trigonal Nb2Ru6TaTi3 (10-10) surface (P-3m1, no. 164), 7.6 Å film
functional: HSE06
WF: 3.64 eV

orthorhombic KSe3Tl (110) surface (Cmc2_1, no. 36), 6.0 Å film
functional: WC
electron affinity (EA): 2.58 eV

orthorhombic PdTe4 (Pmna, no. 53), Se-on-Te substitution (Se_Te) (4-fold site), 1 in 32
functional: MACE-MPA-0 (machine-learned potential)
remark: doubtful: it includes the strain energy of another functional's geometry
substitution energy E_sub: 0.20 eV

RuRhAlSi (F-43m), (110) surface, 10.4 Å film
functional: r²SCAN
average nearest-neighbor distance: 2.485 Å
separation of the film's two opposite outermost atomic planes: 8.677 Å
smallest interatomic separation: 2.419 Å

ZrNi2Si2 (I4/mmm), V substituting for Si, 1 in 10
functional: r²SCAN+rVV10+SOC
electronic density of states near the Fermi level (within about 0.4 eV): 0.615 states/eV per atom

hexagonal CaHPZn (P6_3mc, no. 186)
functional: HSE06
theoretical band gap: 1.66 eV

cubic ordered Ca3Si0.5Ge0.5O (Fm-3m, no. 225)
functional: r²SCAN
volume per atom: 20.9 Å^3/atom

orthorhombic CrN3Zr2 (010) surface (Immm, no. 71), 6.7 Å film
functional: HISS
electronic density of states near the Fermi level (within about 0.2 eV): 0.100 states/eV per atom
near-EF spin polarization: -72.77 %
largest on-site spin moment: 3.152 Bohr magnetons